Simulation summary

HZO (HfZrO₄) (R3̄m, no. 166) | r2SCAN | mh* (harmonic average over directions) 0.713 mₑ
Ag2 Cl3 Cs1 (Cmcm, no. 63) | r2SCAN (remark: doubtful) | mh* (harmonic average over directions) 2.080 mₑ
stannite-type CuZn₂GaS₄, uniaxial strain ∥ [001]: -1% | PBE+rVV10L | mh* (harmonic average over directions) 0.423 mₑ
Al1 As2 Ga1 (Cm, no. 8), uniaxial strain ∥ [100]: +0.8% | LDA | mh* (harmonic average over directions) 0.137 mₑ
SnGeTi2O8 (P3) | r2SCAN (remark: doubtful) | mh* (harmonic average over directions) 3.402 mₑ
ZrTi3O8 (P2/m), -3% biaxial strain in the (100) plane | GFN1-xTB (tight binding) | mh* (harmonic average over directions) 1.066 mₑ | E(ε) − E(0) 13.13 meV/atom | mean in-plane stress (negative in compression) -7.118 GPa
Ge1 O6 Sn1 Zn2 (R3, no. 146) | PBEsol (remark: doubtful) | mh* (harmonic average over directions) 2.612 mₑ
K2O6IBr (Cm) | PBEsol | mh* (harmonic average over directions) 0.590 mₑ | Hill shear modulus 15.80 GPa | Hill-averaged Young's modulus 38.93 GPa | VRH Poisson's ratio 0.232 | polycrystalline longitudinal elastic wave velocity vl 3.474 km/s | transverse acoustic velocity vT in polycrystalline form 2.053 km/s
CdSnO3 (C2/m), +1% biaxial strain in the (010) plane | LDA (remark: doubtful) | mh* (harmonic average over directions) 2.651 mₑ
Cu3In2AlO6 (C2/m), +3% biaxial strain in the (001) plane | PBE (remark: doubtful) | mh* (harmonic average over directions) 1.672 mₑ
W2Mo2Se7Te (P3m1) | GFN1-xTB (tight binding) | mh* (harmonic average over directions) 0.759 mₑ | Hill shear modulus 36.78 GPa | Hill-averaged Young's modulus 89.80 GPa | C11 159.8 GPa | C12 17.02 GPa
O5 Ti1 W1 (I4mm, no. 107), lattice fixed to that of HfWO₅ | PBEsol (remark: doubtful) | mh* (harmonic average over directions) 1.482 mₑ
Mg2SnSiN4 (Aem2) | PBEsol (remark: doubtful) | mh* (harmonic average over directions) 0.902 mₑ
ZrS2 (Pca21), +1.5% uniaxial strain along [100], other dimensions held | GFN1-xTB (tight binding) | mh* (harmonic average over directions) 0.819 mₑ | E(ε) − E(0) 1.538 meV/atom | uniaxial stress (+ tensile, − compressive) 1.507 GPa
Na3 Nb1 O8 (I4̄2m, no. 121) | r2SCAN (remark: doubtful) | mh* (harmonic average over directions) 4.845 mₑ
LaBi5Al2O12 (Cm) | PBE | mh* (harmonic average over directions) 2.137 mₑ
Nb1 O5 Ta1 (Pmm2, no. 25), under biaxial strain of +2% in the (001) plane | PBEsol | mh* (harmonic average over directions) 1.893 mₑ
Mg1 Pb1 Te4 Zn2 (P4̄m2, no. 115) | PBE | mh* (harmonic average over directions) 0.710 mₑ
CdI2, sheet, +2% biaxial strain in its plane | PBE | mh* (harmonic average over directions) 0.688 mₑ | E(ε) − E(0) 3.950 meV/atom | mean in-plane stress (σxx + σyy)/2 (negative in compression) 0.598 N/m
Al1 B2 Ga1 N4 (P3m1, no. 156), under biaxial strain of +1.5% in the (0001) plane | PBEsol | mh* (harmonic average over directions) 1.079 mₑ | E(ε) − E(0) 6.294 meV/atom | mean in-plane stress (negative in compression) 8.072 GPa
Al1 B2 N2 P1 (P3m1, no. 156) | PBEsol (remark: doubtful) | mh* (harmonic average over directions) 0.371 mₑ
Mg1 O2 Zn1 (Cm, no. 8), uniaxial strain ∥ [010]: +1.5% | r²SCAN+rVV10 (remark: doubtful) | mh* (harmonic average over directions) 1.074 mₑ
Ga4AsP3 (P-43m) | PBE+D4 | mh* (harmonic average over directions) 0.175 mₑ
CdMgPF (P-6m2) | PW91 | mh* (harmonic average over directions) 0.686 mₑ
thenardite (sodium sulfate), +3% (001) biaxial strain, out-of-plane dimension fixed | r2SCAN (remark: doubtful) | mh* (harmonic average over directions) 6.867 mₑ
WMoS2Se2 (Pm) | LDA | mh* (harmonic average over directions) 0.779 mₑ
K3 Nb2 O9 Ta1 (Cm, no. 8), under biaxial strain of +1% in the (100) plane | PBE | mh* (harmonic average over directions) 1.692 mₑ
In6 O12 Te1 (R3̄, no. 148) | PBE (remark: doubtful) | mh* (harmonic average over directions) 1.670 mₑ
PZT 50/50 (Pb₂ZrTiO₆) (Fm3̄m, no. 225) | PBE | mh* (harmonic average over directions) 0.475 mₑ
Ge1 S2 Sb2 Te2 (R3m, no. 160) | LDA | mh* (harmonic average over directions) 0.384 mₑ
Sc2AlN3 (Immm) | PBE | mh* (harmonic average over directions) 0.391 mₑ
B4 P3 Sb1 (P4̄3m, no. 215) | PBE | mh* (harmonic average over directions) 0.292 mₑ